Calculations on the (101) surface of Pd4Ag3 (space group I4/mmm) (8.3 Å film) with r2SCAN+D3(BJ)-ATM yield a WF of 4.54 eV.
With PBEsol, we obtain for Ga_B in BaPt4B4 (space group No. 87) (1 in every 12 substituted) a near-Fermi-level density of states (DOS, window half-width ≈ 0.4 eV) of 0.256 states/eV per atom.
Calculations on HfRh2Zn (space group No. 123) with r2SCAN yield a near-Fermi-level density of states (DOS, window half-width ≈ 0.4 eV) of 0.173 states/eV per atom.
With r2SCAN, we obtain for the (110) surface of Co4ZnGa3 (space group P4/mmm) (6.0 Å film) a near-Fermi-level density of states (DOS, window half-width ≈ 0.2 eV) of 0.401 states/eV per atom, a spin polarization P close to the Fermi level of -7.28 % and a maximum spin magnetic moment on a single atom of 1.582 Bohr magnetons.
Calculations on an ultrathin sheet of TaMoS2Te2 (space group No. 6) (3-layer) with HSE03 yield a theoretical E_g of 0.00 eV.
With PBEsol, we obtain for neutral v_V (site 1 of 3) in V3RuRh4 (space group No. 38) (supercell size: 32 atoms) a near-Fermi-level density of states (DOS, window half-width ≈ 0.4 eV) of 1.034 states/eV per atom, a spin polarization P close to the Fermi level of -0.11 %, a total magnetization of the cell of 0.928 Bohr magnetons and a maximum spin magnetic moment on a single atom of 0.317 Bohr magnetons.
With HSE12, we obtain for a (11-20)-oriented surface of Ga2Al2NP3 (space group No. 156) (3.7 Å thick layer) (remark: doubtful: it includes the strain energy of another functional's geometry) a specific surface energy of 0.40 J m⁻².
With vdW-DF3-opt2, we obtain for Mg2AgAlS4 (space group No. 121) (remark: doubtful: it includes the strain energy of another functional's geometry) an E_f of -1.23 eV/atom.
With PBEsol, we obtain for Sr_Cs (site 2 of 3) in Cs3KS2 (space group No. 115) (1 in every 12 substituted) (remark: doubtful) a total magnetization of the cell of 0.110 Bohr magnetons and a maximum spin magnetic moment on a single atom of 0.006 Bohr magnetons.
Calculations on Sc substituting for La in Mg2LaPd2 (space group I4/mmm) (1 in 5) with r2SCAN yield a substitution energy E_sub of 1.00 eV.
With r2SCAN, we obtain for a (100)-oriented surface of HfRuPdGa (space group No. 119) (4.2 Å thick layer) a WF of 4.05 eV.
With AM05, we obtain for O substituting for N in Ca2BeN2 (space group I4/mmm) (1 in 10) (remark: doubtful) a total magnetization of the cell of 0.259 Bohr magnetons and a maximum spin magnetic moment on a single atom of 0.005 Bohr magnetons.
With r2SCAN+SOC, we obtain for Ba2Sr3Ca4 (space group No. 12) a near-Fermi-level density of states (DOS, window half-width ≈ 0.2 eV) of 1.249 states/eV per atom.
With PBEsol, we obtain for Fe6Co5Pd (space group P-3m1) a near-Fermi-level density of states (DOS, window half-width ≈ 0.4 eV) of 0.903 states/eV per atom, a spin polarization P close to the Fermi level of -66.13 % and a maximum spin magnetic moment on a single atom of 2.799 Bohr magnetons.
With r2SCAN, we obtain for a (010)-oriented surface of CsNa2H2F (space group No. 71) (9.2 Å thick layer) a theoretical smallest valence-to-conduction band gap at the same k-point of 3.728 eV.
With PBEsol, we obtain for Mg substituting for Au in KAuSe2 (space group P4/mbm) (12.5% Mg) a theoretical widest gap in the density of states around E_F of 0.799 eV and a theoretical energy separation between the highest filled and lowest empty states of 0.000 eV.
Calculations on Te_Se (site 1 of 3) in Cd2Hg2SSe3 (space group No. 6) (1 in every 12 substituted) with SCAN+rVV10 (remark: doubtful: it includes the strain energy of another functional's geometry) yield a substitution energy E_sub of 0.26 eV.
With LDA, we obtain for a (0001) slab of elemental rhodium (ca. 13 Å thick) a WF of 5.50 eV.
With r2SCAN, we obtain for neutral V_Ta in TaNb2Rh3 (space group No. 123) (supercell size: 24 atoms) a mean radial shift ⟨Δr⟩ of the defect's first neighbours (negative if inward) of -0.084 Å and a maximum atomic displacement in the host lattice of 0.156 Å.
With BLYP, we obtain for the (110) surface of ScZrZn2 (space group P4/mmm) (11.5 Å film) a specific surface energy of 1.24 J m⁻².
Calculations on Ti_Sc in Sc2BiSe (space group No. 166) (1 in every 14 substituted) with vdW-DF2 yield a near-Fermi-level density of states (DOS, window half-width ≈ 0.4 eV) of 0.567 states/eV per atom.
With PBEsol, we obtain for a (101) slab of Mg2Pt4Pd2B (approximately 9 Å thick, {111} in cubic notation, with cadmium replacing the outermost magnesium) a WF of 5.17 eV.
Calculations on a (010)-oriented surface of Pb4SnSe2Te3 (space group No. 8) (6.7 Å thick layer) with HSEsol yield an electron affinity (EA) of 3.89 eV.
With PET-OMat-S (machine-learned potential), we obtain for TaNb5Ga2N2 (space group No. 38) an E_f of -0.70 eV/atom.
Calculations on F_O (site 8 of 9) in aluminum(III) oxide (space group No. 6) (1 in every 18 substituted) with SevenNet-l3i5 (machine-learned potential) yield a substitution energy E_sub of 1.86 eV.
With r2SCAN, we obtain for bcc elemental tantalum a near-Fermi-level density of states (DOS, window half-width ≈ 0.4 eV) of 1.264 states/eV per atom.
Calculations on a (10-10) slab of InBiO2 (film thickness ~9 Å, plane indexed on the ordered lattice) with v2-sregTM yield a theoretical E_g of 0.00 eV.
With v2-sregTM, we obtain for a (11-20) slab of SrAgCu (ca. 11 Å thick) a WF of 3.23 eV.
Calculations on a (11-20)-oriented surface of Ga5P2Sb3 (space group No. 160) (8.3 Å thick layer) with TASK yield an ionisation energy of 4.97 eV.
Calculations on SnSi6C (space group No. 8) with PBEsol (remark: without LO-TO splitting) yield a highest phonon wavenumber at q = 0 (without LO–TO splitting) of 751 1/cm.
With PBEsol, we obtain for Sn_In in LiCd2InTe4 (space group No. 121) (1 in every 4 substituted) (remark: doubtful: the moment doesn't fit the electron count, so bands are partly filled on this k-mesh) a total magnetization of the cell of 0.501 Bohr magnetons and a maximum spin magnetic moment on a single atom of 0.082 Bohr magnetons.
With r2SCAN+D3(BJ), we obtain for As_Se (site 1 of 3) in HfZrSe3Te (space group No. 164) (1 in every 18 substituted) a lattice constant a of 3.814 Å, a length of lattice vector c of 25.11 Å, an average nearest-neighbor distance at the 3-coordinate dopant site of 2.634 Å and a relative variation of the volume per atom of -1.283 %.